Computed values

r²SCAN predicts that a (3 3 1) slab of cubic Ba6Mg23 in Fm-3m has a surface energy γ of 0.67 J/m^2.

r²SCAN predicts that a (3 3 1) slab of half-Heusler MnNiSb in F-43m has a surface energy γ of 1.36 J/m^2.

r²SCAN predicts that a (0001) slab of hexagonal Fe3GaTa2 in P63/mmc has a surface energy γ of 2.69 J/m^2.

r²SCAN gives a (20-21) slab of hexagonal Cu2GaHf in P63/mmc a surface energy γ of 2.10 J/m^2.

r²SCAN predicts that a (01-15) slab of rhombohedral AlCo2Fe2 in R-3m has a surface energy γ of 2.40 J/m^2.

r2SCAN+rVV10 predicts that a (0 1 0) slab of orthorhombic F3HgNa in Pnma has a surface energy γ of 0.42 J/m^2.

r2SCAN+rVV10 gives a (11-20) slab of keithconnite (Pd20Te7) (remark: perhaps lowered by a distortion) a surface energy γ of 1.08 J/m^2.

r²SCAN gives a (0 0 1) slab of CaFe2O4-type strontium indate a surface energy γ of 1.22 J/m^2.

r²SCAN predicts that a (0001) slab of CSnV2 MAX phase has a surface energy γ of 1.49 J/m^2.

r²SCAN predicts that a (21-31) slab of rhombohedral Ce6HoO12 in R-3 has a surface energy γ of 0.86 J/m^2.

r²SCAN predicts that a (11-20) slab of rhombohedral Mg3O6Os in R-3 (remark: perhaps lowered by a distortion) has a surface energy γ of 1.10 J/m^2.

r²SCAN gives a (1 1 0) slab of orthorhombic Dy3InMg in Cmcm a surface energy γ of 1.13 J/m^2.